First-principles data

formula & symmetry & functional & result \\
\hline
K$_2$VBr$_5$ & C2 & r2SCAN+U+rVV10 & hole mass (at 25° from the normal to the ab plane) 8.2 m_e; hole mass (along b) 25 m_e \\
SnGe$_2$F$_8$ & C2/m & r2SCAN+rVV10 & hole mass (along b) 1.4 m_e; hole mass (at 6° from c) 3.2 m_e; hole mass (at 6° from the normal to the bc plane) 9.4 m_e \\
FeF$_3$ & R$\bar{3}$ & r2SCAN+U+rVV10 & hole mass (in the ab plane) 17 m_e; hole mass (along c) 17 m_e \\
TmFeO3 & Pnma & r2SCAN+U & hole mass (along a) 2.4 m_e; hole mass (along c) 2.7 m_e; hole mass (along b) 7.7 m_e \\